Simulation summary

ZrMgLi2O4 (#119), (100)-oriented surface, 10.5 Å thin film by DFT (r2SCAN) → electron affinity 1.83 eV
GaS, two-dimensional crystal by HSE06@PBE → electron affinity 3.47 eV
Mg3P2 (#164), (10-11)-oriented surface, 12.5 Å thin film by DFT (PBEsol) → electron affinity 4.20 eV
fluorite CdF2, (110)-oriented surface, 5.6 Å thin film by HSE06@PBE → electron affinity 3.70 eV [experiment: CdF2 (fluorite, Fm-3m): electron affinity = 4 eV (single crystal, photoemission yield)]
GeSiCSn (P3m1), (11-20) surface, 7.4 Å film by DFT (PBEsol) → electron affinity 4.34 eV
CdMg2O3 (#71), (010)-oriented surface, 6.7 Å thin film by HSE06@PBE → electron affinity 2.86 eV
SnZnSb2, (110) thin film, ~9 Å thick by DFT (PBE) → electron affinity 4.23 eV
chalcopyrite MgSiAs2 (I-42d), (110) surface, 10.5 Å film by DFT (r2SCAN) → electron affinity 4.28 eV
Al2CaSi2 (#164), (11-20)-oriented surface, 4.1 Å thin film by DFT (LDA) → electron affinity 3.60 eV
TiSiC2 (#160), (11-20)-oriented surface, 7.9 Å thin film by DFT (PBE) → electron affinity 3.27 eV
Al4GaSb5 (#160), (11-20)-oriented surface, 8.7 Å thin film by PBE+D3(BJ) → electron affinity 4.04 eV
TiO2 (Pnma), (001) surface, 13.5 Å film by DFT (PBE) → electron affinity 3.99 eV [experiment: TiO2 (rutile, P42/mnm): electron affinity = 4 eV]
AlInSb2 (#156), (11-20)-oriented surface, 6.7 Å thin film by DFT (LDA) → electron affinity 4.63 eV
Sb2Se2Te (R-3m), sheet, 2 layers by r2SCAN+D4 (remark: doubtful: the k-points may have missed a band edge, or a crossing of bands) → electron affinity 4.63 eV
Sn3MgO4 (#107), two-dimensional crystal, layer number N = 1 by DFT (LDA) (remark: doubtful) → electron affinity 3.03 eV
InAlN2 (P3m1), (11-20) surface, 6.6 Å film by DFT (PBEsol) → electron affinity 4.33 eV